Calculated properties

Task: estimate the DFT-r2SCAN result for Nd3BeCrS7 [P63] (at 300 K).
Answer: lattice thermal conductivity 2.6 W/(m K), isotopically pure lattice thermal conductivity 2.6 W/(m K), lattice thermal conductivity in 100 nm grains 1.7 W/(m K), lattice thermal diffusivity 1.5 mm²/s, isochoric heat capacity 1.72 MJ/(m³ K) and heat capacity weighted anharmonic linewidth percent of frequency 1.5

Q: What does DFT-r2SCAN give for BaBPO5 [P3121] (at 300 K)?
A: The lattice thermal conductivity (a) is 1.4 W/(m K), the lattice thermal conductivity (b) is 1.4 W/(m K) and the lattice thermal conductivity (c) is 4.4 W/(m K).

Task: estimate the DFT-r2SCAN result for Y₂ZnTiO₆ [R3] (at a temperature of 600 K).
Answer: lattice thermal conductivity 2.8 W/(m K), isotopically pure lattice thermal conductivity 2.8 W/(m K), lattice thermal conductivity in 100 nm grains 2.3 W/(m K), lattice thermal diffusivity 0.86 mm²/s, isochoric heat capacity 3.24 MJ/(m³ K) and heat capacity weighted anharmonic linewidth percent of frequency 6.3

Task: estimate the DFT-r2SCAN result for Ba₂La₂O₅ [Pnma] (at a temperature of 300 K).
Answer: lattice thermal conductivity 1.2 W/(m K), isotopically pure lattice thermal conductivity 1.2 W/(m K), lattice thermal conductivity in 100 nm grains 1.1 W/(m K), lattice thermal diffusivity 0.67 mm²/s, isochoric heat capacity 1.79 MJ/(m³ K) and heat capacity weighted anharmonic linewidth percent of frequency 6.0